Calculated properties

Within r²SCAN+rVV10, a substrate-free ZrO2 film with a thickness of 12 cation layers, cut parallel to the (101) plane of the polar Pca21 crystal (polar c axis, F⁻ adsorption on the positive face and F-for-O substitution on the negative face, 1 of each per 37 Å² surface cell) (remark: not checked against measurements) is found to have a mean bond length in cation layer 7 (counted from the polarization's positive face) of 2.148 Å, a mean bond length in cation layer 8 (counted from the polarization's positive face) of 2.147 Å, a mean bond length in cation layer 9 (counted from the polarization's positive face) of 2.144 Å, a mean bond length in cation layer 10 (counted from the polarization's positive face) of 2.147 Å, a mean bond length in cation layer 11 (counted from the polarization's positive face) of 2.144 Å and a mean bond length in cation layer 12 (counted from the polarization's positive face) of 2.060 Å.